Calculated properties

DFT-PBEsol gives Mg2RhCuO6 (space group R3) an E_f of -1.43 eV atom⁻¹.
PET-OMat-S (machine-learned potential) predicts that Y2CoNi4Si3 (space group P-4m2) (at 4 GPa) has an atomic volume of 14.4 Å³/atom.
PET-OMAD-S (machine-learned potential) gives Ga5SeS4 (space group Immm) a B0 of 68 GPa.
r2SCAN+rVV10 gives LaZr2Ir2 (space group I4/mmm) a theoretical energy band gap of 0.00 eV.
r2SCAN+rVV10 predicts that ordered MoS0.5Se1.5 (space group Cm) (at 1 GPa) has a distance from Se to its farthest first-shell neighbor of 2.636 Å and a relative volume change of -2.923 %.
rVV10 gives Ti2Sn2S7Se (space group P3m1) a lowest Γ-point phonon frequency excluding acoustic modes (imaginary reported as negative) of -29.79 cm^-1.
optB88-vdW predicts that In2Ga3Al2P7 (space group R3m) (ε_[1-100] = +0.75%, uniaxial) has a theoretical minimum vertical band gap of 1.067 eV.
MACE-MPA-0+D3(BJ) (machine-learned potential) gives C12H4N4S3 (space group Pna21) (at 3 GPa) a lowest Γ-point phonon frequency excluding acoustic modes (imaginary reported as negative) of 20.43 cm^-1.
hybrid DFT (HSE06) predicts that CrRh2Ni9 (space group P4/mmm) has a net magnetization of 1.16 Bohr magnetons per atom.
DFT (r2SCAN) predicts that Hf3B4 (space group Immm) has an atomic volume of 11.6 Å³/atom.
DFT (LDA) gives indium monosulfide (space group P-3m1) a VRH shear modulus G of 19.94 GPa, a polycrystalline Young's modulus (Hill) of 50.23 GPa, an elastic stiffness c11 of 87.29 GPa, an elastic stiffness c12 of 26.39 GPa and an elastic stiffness c13 of 19.97 GPa.
DFT (r2SCAN) predicts that Hf2TaNiSi4 (space group Pmm2) has a lattice constant a of 3.770 Å, a unit-cell edge length b of 6.808 Å, a unit-cell edge length c of 4.822 Å, a mass per unit volume of 9.510 g/cc and a nearest-neighbor distance averaged over all atoms of 2.477 Å.